Compound  Symmetry  System  Method  Remark  Result
1T-Nb2CS2  P-3m1  r2SCAN structure  hybrid DFT (HSE06)  without dispersion, so weakly bound layers or chains may lie too far apart  ballistic conductance per area (across the (0001) plane) 0.0756 ×10¹⁵ S/m²; ballistic conductance per area (across the (10-10) plane) 0.474 ×10¹⁵ S/m²; ballistic conductance per area (across the (11-20) plane) 0.482 ×10¹⁵ S/m²; ballistic conductance per area (across the (10-11) plane) 0.453 ×10¹⁵ S/m²
Rh4Ba3Ge16  I4/mmm, tetragonal  r2SCAN-relaxed structure  DFT-PBEsol  -  ballistic conductance per area (across the (001) plane) 0.244 ×10¹⁵ S/m²; ballistic conductance per area (across the (100) plane) 0.380 ×10¹⁵ S/m²; ballistic conductance per area (across the (110) plane) 0.372 ×10¹⁵ S/m²; ballistic conductance per area (across the (101) plane) 0.372 ×10¹⁵ S/m²; ballistic conductance per area (across the (111) plane) 0.369 ×10¹⁵ S/m²